Simulation summary

r²SCAN-D4/SMD//B3LYP-D4 gives the aqueous cleavage of the Ge-Si bond of GeH2-Si on an edge of a ten-atom cage cut from silicon and capped with H, as on a (100) face, with Si elsewhere (a cluster model of SiGe) by F⁻ (microsolvated by 3 additional H2O, c(etchant) = 1 mol/L, direct path without an adduct) (remark: this method missed its lab check; the change with temperature is unreliable; ωB97M-V's barriers for Ge and SiGe are far above those from measured etch rates) a log10(k_Eyring/s⁻¹) per bond at 80 °C with 1 mol/L etchant of -11.5.